Calculated properties

Crystal	Symmetry	Method	Result
Cu2Sb2Se5	C2/m	r2SCAN+rVV10	elastic constant (C44) 22.4 GPa; elastic constant (C55) 8.8 GPa; elastic constant (C66) 5.1 GPa; elastic constant (C15) 1.0 GPa; elastic constant (C25) -1.7 GPa; elastic constant (C35) -5.7 GPa
CrSnS3	P21/m	r2SCAN+rVV10	elastic constant (C44) 10.3 GPa; elastic constant (C55) 16.0 GPa; elastic constant (C66) 46.1 GPa; elastic constant (C15) 0.8 GPa; elastic constant (C25) -0.5 GPa; elastic constant (C35) -0.2 GPa
Sr2Pt7O18	P-1	DFT-r2SCAN	elastic constant (C24) -26.9 GPa; elastic constant (C25) -5.2 GPa; elastic constant (C26) -17.6 GPa; elastic constant (C34) -1.5 GPa; elastic constant (C35) -17.9 GPa; elastic constant (C36) 11.3 GPa
Lu5Ir3	P6_3/mcm	DFT-r2SCAN	elastic constant (C11) 169 GPa; elastic constant (C12) 97.3 GPa; elastic constant (C13) 67.9 GPa; elastic constant (C33) 145 GPa; elastic constant (C44) 33.9 GPa
PrSiP3	Pna21	DFT-r2SCAN	elastic constant (C44) 37.3 GPa; elastic constant (C55) 39.3 GPa; elastic constant (C66) 36.2 GPa
C10H9NO4	P-1	r2SCAN+rVV10	elastic constant (C24) -16.5 GPa; elastic constant (C25) -6.9 GPa; elastic constant (C26) 12.9 GPa; elastic constant (C34) -8.0 GPa; elastic constant (C35) -3.2 GPa; elastic constant (C36) 3.1 GPa
Y3NiIr2In3	P-62m	DFT-r2SCAN	elastic constant (C11) 160 GPa; elastic constant (C12) 83.0 GPa; elastic constant (C13) 92.5 GPa; elastic constant (C33) 138 GPa; elastic constant (C44) 59.8 GPa
Rh(Se2O5)(SeO4)	Cc	DFT-r2SCAN	elastic constant (C46) 5.0 GPa